DFT results

- monoclinic TiGe2O6 (space group C2/c): r2SCAN net magnetic moment μ 0.00 μB/atom
- spinel zinc gallate, (100) surface plane: r2SCAN surface energy per unit area 1.38 J/m^2
- monoclinic AgCuIn2Te2Se2 (space group C2): r2SCAN+rVV10 density 5.91 g/cm³, signed distance to the hull of all other phases (positive above) 26 meV atom⁻¹, cohesive energy (E_coh) 3.28 eV per atom
- rhombohedral Sc3WRu4 (space group R-3m), (12-38) surface plane: r2SCAN work function 3.61 eV
- triclinic Li3CuGa2Al2Ge8N16 (space group P1): HSE06 calculated energy band gap 2.70 eV
- orthorhombic Cs2BaSiO4 (space group Cmce), (001) surface plane: r2SCAN (remark: may be polar) surface energy per unit area 0.97 J/m^2
- rhombohedral SbTe2 (space group R-3m), (0001) surface plane: r2SCAN+D4 work function 5.14 eV
- triclinic Sr2Pb6La4V5S22 (space group P-1), orbitals: La Pb S Sr V: r2SCAN+rVV10 La s-projected share of the lowest unoccupied states of the isolated monolayer 0.00 %, La d character at the conduction band minimum of the free-standing monolayer 1 %, share of La f at the bottom of a free layer's empty states 0.00 %, Pb s-projected share of the lowest unoccupied states of the isolated monolayer 0.00 %, Pb p-orbital character of the CBM in the freestanding monolayer 0.00 %, S s-projected share of the lowest unoccupied states of the isolated monolayer 1 %
- ScInO3 (space group R-3): HSE06+D3 average volume per atom 11.9 Å^3/atom
- CaAgCl3 (space group R3c): r2SCAN+rVV10 (on a learned potential's structures, which DFT didn't relax again where its forces were small, with any size correction from that potential's own relaxations) 3D Cl vacancy migration barrier 0.35 eV
- Ge2P2Se6 (space group P21/c), interstitial H: r2SCAN+rVV10, against HSE06's band edges deepest defect level measured from the nearest band edge 1.06 eV, defect donor level below the conduction band edge 1.12 eV, acceptor level position above E_v 1.06 eV, ΔE_form(H_i, q = +1) at the VBM 0.30 eV
- monoclinic CaLaInSnO6 (space group Pc): r2SCAN ΔE_f -2.65 eV per atom
- monoclinic Ir6BeGa4Al (space group C2/m): r2SCAN ΔE_f -0.58 eV per atom
- tetragonal ZrCo2Si2 (space group I4/mmm): r2SCAN ΔE_f -0.74 eV per atom
- rhombohedral tellurium hexafluoride (space group R-3): r2SCAN+rVV10 ΔE_f -2.26 eV per atom
- tetragonal Cs3MgCl5 (space group I4/mcm): HSE06 calculated direct band gap 5.99 eV
- Ba2ZnNiO5 (space group Amm2): r2SCAN+U (remark: the crystal is unstable) ΔE for O2 release 0.86 eV per molecule
- AlSi2B4O5N4(OH) (space group P-1): r2SCAN net magnetic moment μ 0.00 μB/atom
- Na2Ra3HgAs2S2 (space group P-3m1): r2SCANh ΔE_f -1.34 eV per atom
- rhombohedral Zr3WOs3 (space group R-3), (10-11) surface plane: r2SCAN work function 3.44 eV
- tetragonal Rb3Ag2H4I4F5 (space group P-42m), (001) surface plane: r2SCAN surface energy per unit area 0.18 J/m^2
- trigonal Ag2Ta6N5 (space group P-3m1), (0001) surface plane: LDA surface energy per unit area 1.32 J/m^2
- triclinic Rh2Ge3Te3 (space group P-1): r2SCAN+rVV10 ΔE_f -0.32 eV per atom
- Bi4Ti3O12 (space group Cc): HSE06 calculated direct band gap 3.92 eV
- orthorhombic Mg2TeS (space group Pnma): r2SCAN density 3.14 g/cm³, signed distance to the hull of all other phases (positive above) 82 meV atom⁻¹, cohesive energy (E_coh) 3.45 eV per atom
- orthorhombic Ge2Si5H2 (space group Aem2): r2SCAN+D4 sliding barrier ΔE_slide 1.11 meV/Å^2, interlayer sliding barrier (at the harder gap if there are two) 1.11 meV/Å^2
- Cs3ScAs2 (space group Ibam): r2SCAN net magnetic moment μ 0.00 μB/atom
- monoclinic Y3BiS6 (space group P2_1/m): HSE06 net magnetic moment μ 0.00 μB/atom
- rhombohedral KSr7As3Te3 (space group R3): HSE06 calculated energy band gap 2.42 eV
- orthorhombic BaSn2O5 (space group Cmcm): HSE06 ΔE_f -1.91 eV per atom
- tetragonal Mn4Rh3Pd2Cd3 (space group P4/mmm): r2SCAN average volume per atom 15.8 Å^3/atom
- Ni3PdSi4 (space group P21/m), (016) surface, no spin: r2SCAN work function 4.69 eV